First-principles data

* MnHfF6 (Fm-3m), Ta substituting for Hf, 1 in 4: HSE06 (remark: doubtful: it includes the strain energy of another functional's geometry) substitution energy E_sub 4.54 eV
* CaTiSb2 (R-3m, no. 166), Hf replacing Ti, 25% Hf: r2SCAN unit cell dimension a 4.126 Å, c 21.79 Å, avg. dopant–NN distance (6 neighbors) 2.897 Å, ΔV_atom/V_atom 1.698 %
* Mo3Ni2N (P4132, no. 213), neutral missing Mo atom, 24-atom cell: BEEF-vdW electronic density of states near the Fermi level (within about 0.4 eV) 0.804 states/eV per atom
* HgAlSCl (P3m1): r²SCAN+D3(BJ)-ATM (remark: doubtful: it relaxed to a cell whose proportions differ from the given one's by over 8%) harmonic average of the effective mass of holes over crystal directions 0.622 mₑ
* RuPdGa2 (Fm-3m), (110) surface, 8.5 Å film: PBEsol surface energy γ 1.38 J m-2
* Cs2CaClI3 (Immm, no. 71), (010) slab, 9.1 Å film: vdW-DF-C09 electron affinity (EA) 1.38 eV
* NbW3 (P42/mmc, no. 131), neutral W on the Nb site, 32-atom cell, Nb-rich: r²SCAN+D3(BJ) energy of formation 0.02 eV
* In3Ga2Te5 (I4/mmm, no. 139), (110) slab, 12.1 Å film: r²SCAN+SOC (remark: doubtful: it includes the strain energy of another functional's geometry) surface energy γ 0.18 J m-2
* RuPtNi2 (P4/mmm, no. 123), (110) slab, 9.3 Å film: HSE06 (remark: doubtful: it includes the strain energy of another functional's geometry) surface energy γ 2.54 J m-2
* Cd4SeTe2S (Pm): BLYP (remark: doubtful: it includes the strain energy of another functional's geometry) formation energy from the elements -0.55 eV atom⁻¹
* CaRu2P2 (I4/mmm, no. 139), neutral missing Ca atom, 25-atom cell, from the pure elements: SOGGA (remark: doubtful: it includes the strain energy of another functional's geometry) energy of formation 3.52 eV
* Ta5WAl2C4 (P-3m1, no. 164), neutral C on the Al site, 48-atom cell, from the pure elements: PET-OMAD-S (machine-learned potential) energy of formation 4.45 eV
* SrMgAg2Ga2 (P-3m1, no. 164): PBEsol theoretical VBM–CBM gap 0.00 eV
* Co3NiSiGe (Pmn21, no. 31), neutral missing Si atom, 24-atom cell: HSE12s electronic density of states near the Fermi level (within about 0.4 eV) 0.205 states/eV per atom, spin polarization near the Fermi level 5.03 %, M_tot per cell 22.77 μB, largest on-site spin moment 2.338 μB
* Co3PtNi2 (I41/amd, no. 141), (001) slab, 15.8 Å film: SOGGA electron work function 4.71 eV
* CaMgAgGaSe4 (I-4, no. 82): optB88-vdW effective mass of electrons 0.17 mₑ